According to RPBE//rev-vdW-DF2, Mo(C₆H₆)₂(ads) → Mo(C₆H₆)(ads) + C₆H₆(ads) on H-covered Mo(321), initial H coverage 10.8 atoms nm⁻² (A = 1.67 nm²) (remark: an adsorbate's ring lies on the surface, and has nearly left its metal; no saddle, and the path may rise further) has a ΔE_max of the proposed path vs. adsorbed reactant of 0.31 eV. At the r2SCAN+rVV10//rev-vdW-DF2 level, the reaction SiH3N(CH3)2* → N(CH3)2* + SiH3* on Ru/Si-terminated CsCl-type RuSi(110) precovered with 6.2 CO per nm² (A = 0.97 nm²) (remark: the same calculation in rev-vdW-DF2 missed its lab check on clean surfaces' barriers; the surface itself rearranges; an adsorbed state may be short-lived; no saddle was found on the path) shows a ΔE_max of the proposed path vs. adsorbed reactant of 0.61 eV. At the r2SCAN+rVV10//rev-vdW-DF2 level, the reaction Al(CH3CH(CH2)CH3)3* → Al(CH3CH(CH2)CH3)2* + CH3CH(CH2)CH3* on Al/Ni-terminated NiAl(110) precovered with 7.3 CO per nm² (1.64 nm² cell) (remark: the same calculation in rev-vdW-DF2 missed its lab check on clean surfaces' barriers; it may split as it lands; the barrier may be far too high, as the top wasn't joined to the reactant; no saddle, as the path falls straight to the products) shows a ΔE_max of the proposed path vs. adsorbed reactant of 0.72 eV. At the RPBE//rev-vdW-DF2 level, the reaction AlCl3* → AlCl2* + Cl* on Al-terminated Al3Ta(110) precovered with 8.6 Cl per nm² (1.4 nm² cell) (remark: the surface itself rearranges; the layer rearranges into a higher form than its reference, and a lower one may exist; an adsorbed state may be short-lived; the layer has a lower arrangement that the search missed; the barrier may be far too high, as the path may not begin at the reactant's lowest pose; may include a further rebuilding of the surface; no saddle, and the path may rise further; the reactant is unbound in this method, so this means little) shows a ΔE_max of the proposed path vs. adsorbed reactant of 1.50 eV. At the RPBE//rev-vdW-DF2 level, the reaction Ni(Me-amd)2* → Ni(Me-amd)* + Me-amd* on Al-terminated Ni2Al3(10-11) (Me-amd: N,N'-dimethylacetamidinate) (remark: no saddle, as the path falls straight to the products) shows a ΔE_max of the proposed path vs. adsorbed reactant of 0.07 eV and a maximum energy along the proposed reaction path, relative to the gas-phase reactant of -3.13 eV. According to rev-vdW-DF2, the reaction Sc(Me-amd)Cp2* → Sc(Me-amd)(Cp)* + (Cp)* on Al/Sc-terminated Al3Sc(111) (Me-amd: N,N'-dimethylacetamidinate) (remark: this method missed its lab check; no saddle, as the path falls straight to the products) has a ΔE_max of the proposed path vs. adsorbed reactant of 0.07 eV and a maximum energy along the proposed reaction path, relative to the gas-phase reactant of -1.18 eV. At the rev-vdW-DF2 level, the reaction Al(CH3)2Cl* → Al(CH3)Cl* + CH3* on Al-terminated RuAl(100) precovered with 1.9 tmm per nm² (1.07 nm² cell, tmm: trimethylenemethane) (remark: this method missed its lab check on clean surfaces' barriers; the barrier may be too high, as the path starts above the reactants' lowest state; no saddle, and the path may rise further) shows a ΔE_max of the proposed path vs. adsorbed reactant of 0.96 eV and a maximum energy along the proposed reaction path, relative to the gas-phase reactant of -0.83 eV. At the r2SCAN+rVV10//rev-vdW-DF2 level, Al(CH₃CH(CH₂)CH₃)3Br* ⟶ Al(CH₃CH(CH₂)CH₃)3* + Br* over Al-terminated D023-ZrAl₃(110) (remark: the same calculation in rev-vdW-DF2 missed its lab check; no saddle was found on the path; a reactant or product has no intact minimum) shows a ΔE_max of the proposed path vs. adsorbed reactant of 0.27 eV.